When a Zn atom (bonded to 4 O; 3.26 Å from the defect) at an O vacancy (charge 0; the missing O was bonded to 3 In; nearest metals In at 1.7 Å, In at 2.0 Å, In at 2.6 Å, Zn at 3.3 Å and In at 3.6 Å) in amorphous In-Ga-Zn oxide (In:Ga:Zn = 3:1:1) is calculated with LAK on r²SCAN geometries (remark: such values missed their lab check; a learned potential made the glass), the ⁶⁷Zn C_Q is 20.2 MHz.